Computed values

Calculations on the (11-20) surface of Sr4IrO6 in R-3c with DFT (r2SCAN) yield an ionization potential of 2.41 eV. Calculations on the (010) facet of Ac$_2$Te$_3$O$_{12}$ in C2/c, #15 with DFT (r2SCAN) yield an ionization potential of 7.05 eV. Calculations on the (100) facet of K$_4$Li$_3$Tl$_2$Ga$_3$F$_{18}$ in Immm, #71 with DFT (r2SCAN) yield an ionization potential of 7.01 eV. Calculations on the (10$\bar{1}$0) facet of GaAlSe$_3$ in P31c, #159 with r²SCAN+rVV10 yield an ionization potential of 5.76 eV. Calculations on the (11$\bar{2}$0) facet of CHP in R3m, #160 with r²SCAN+rVV10 yield an ionization potential of 4.82 eV. With DFT (r2SCAN), we obtain for the (010) facet of Zr$_2$GeO$_6$ in P2/c, #13 an ionization potential of 7.75 eV. With r²SCAN+rVV10, we obtain for the (0001) surface of CsNb3O6 in R-3 an ionization potential of 2.08 eV. Calculations on the (001) facet of RbHf$_4$Ta$_2$N$_9$ in P$\bar{1}$, #2 with DFT (r2SCAN) yield an ionization potential of 3.21 eV. Calculations on the (0001) facet of SiS$_2$F$_{12}$ in R$\bar{3}$, #148 with r²SCAN+rVV10 yield an ionization potential of 7.96 eV. With DFT (r2SCAN), we obtain for the (110) facet of pyrochlore thulium pyrogermanate (remark: 4f levels left out) an ionization potential of 5.13 eV. Calculations on the (10$\bar{1}$1) facet of Ba$_3$SrRu$_2$O$_9$ in P6$_3$/mmc, #194 with DFT (r2SCAN) yield an ionization potential of 3.00 eV. Calculations on the (102) facet of BaMgPF in P4/nmm, #129 with DFT (r2SCAN) yield an ionization potential of 3.76 eV. Calculations on the (102) surface of HgZn3Te4 in I-42m with r²SCAN+rVV10 yield an ionization potential of 5.33 eV. With DFT (r2SCAN), we obtain for the (10$\bar{1}$4) facet of Ca$_2$NBr (calcium nitride bromide) in R$\bar{3}$m, #166 an ionization potential of 3.79 eV. Calculations on the (0001) facet of Si$_2$O(BO$_3$)$_2$ in R$\bar{3}$, #148 with DFT (r2SCAN) yield an ionization potential of 8.22 eV. With DFT (r2SCAN), we obtain for the (100) facet of Sc$_3$Ga$_5$O$_{12}$ in P2$_1$/m, #11 an ionization potential of 6.69 eV. With DFT (r2SCAN), we obtain for the (010) facet of Sr$_6$Ge$_2$OS in P2$_1$/c, #14 an ionization potential of 2.00 eV. Calculations on the (0001) facet of Ni(NO$_3$)$_2$ (nickel(II) nitrate) in R$\bar{3}$, #148 with r²SCAN+U+rVV10 yield an ionization potential of 7.39 eV. With r²SCAN+rVV10, we obtain for the (110) surface of YSc2Ge6SbTe12 in C2/m an ionization potential of 4.92 eV. Calculations on the (110) facet of MgWO$_4$ (magnesium tungsten oxide) in C2/m, #12 with DFT (r2SCAN) yield an ionization potential of 7.09 eV. Calculations on the (001) facet of AuVO$_4$ in P4/n, #85 with DFT (r2SCAN) yield an ionization potential of 7.69 eV. With DFT (r2SCAN), we obtain for the (111) surface of elpasolite Cs2KAlF6 in Fm-3m an ionization potential of 5.83 eV. With DFT (r2SCAN), we obtain for the (100) surface of Ca2ThMoO4(AsO4)(PO4) in I41md an ionization potential of 7.34 eV. Calculations on the (010) facet of βII-lithium orthovanadate with DFT (r2SCAN) yield an ionization potential of 6.54 eV.